According to r²SCAN, the neutral H interstitial in trigonal F₆HfLi₂ in P3̄1m, #162 (27-atom cell) has a total spin magnetic moment of the cell of 1 μ_B. At the PBEsol level, a substitutional F impurity at the O site (site 2 of 4) in beta-Al₂O₄Sr in P6₃, #173 (1 in 24) (remark: doubtful) shows a total spin magnetic moment of the cell of 0.332 μ_B and a highest spin magnetic moment among all atomic sites of 0.004 μ_B. According to PBEsol, a neutral Ga vacancy (site 1 of 4) in Ga2AlN3 in Pm (48-atom cell) has a total spin magnetic moment of the cell of 3 μ_B and a highest spin magnetic moment among all atomic sites of 0.505 μ_B. According to PBEsol, a neutral N vacancy (next to 3 Ge and 1 Si) in ZrGe4SiN8 in R3m (28-atom cell) (remark: doubtful) has a total spin magnetic moment of the cell of 0.249 μ_B and a highest spin magnetic moment among all atomic sites of 0.016 μ_B. At the PBEsol level, a substitutional Fe impurity at the Co site in monoclinic CoCrLi₂O₄ in P2/m, #10 (1 in 8) shows a total spin magnetic moment of the cell of 5 μ_B and a highest spin magnetic moment among all atomic sites of 3.719 μ_B. At the r²SCAN level, the neutral Cs vacancy in cubic CdCl₃Cs (40-atom cell) (remark: doubtful) shows a total spin magnetic moment of the cell of 0.996 μ_B. According to r²SCAN, the neutral Cl vacancy (site 1 of 2) in rhombohedral Cl₆CsScTl₂ in R3, #146 (30-atom cell) has a total spin magnetic moment of the cell of 1 μ_B and a highest spin magnetic moment among all atomic sites of 0.113 μ_B. According to r2SCAN+D3(BJ)-ATM, P substituting for O (site 1 of 2) in hexagonal BaTiO3 in P63/mmc (1 in 18) (remark: doubtful: the moment doesn't fit the electron count, so bands are partly filled on this k-mesh) has a total spin magnetic moment of the cell of 0.767 μ_B and a highest spin magnetic moment among all atomic sites of 0.393 μ_B. At the PBEsol level, the neutral Zn vacancy (site 3 of 8) in trigonal ordered ZnS₀.₁₂₅Se₀.₈₇₅ in P3m1, #156 (48-atom cell) (remark: doubtful: the moment doesn't fit the electron count, so bands are partly filled on this k-mesh) shows a total spin magnetic moment of the cell of 0.632 μ_B and a highest spin magnetic moment among all atomic sites of 0.079 μ_B. According to r2SCAN+rVV10, a substitutional Ti impurity at the Al site in chalcopyrite AlCuS₂ (1 in 8) has a total spin magnetic moment of the cell of 1 μ_B and a highest spin magnetic moment among all atomic sites of 0.823 μ_B. According to WC, a substitutional Ge impurity at the Ga site in orthorhombic GaO₄V in Cmcm, #63 (1 in 6) has a total spin magnetic moment of the cell of 0.998 μ_B and a highest spin magnetic moment among all atomic sites of 0.235 μ_B. At the r²SCAN level, V substituting for Nb in Rb2NbCl6 in Fm-3m (1 in 4) shows a total spin magnetic moment of the cell of 4 μ_B.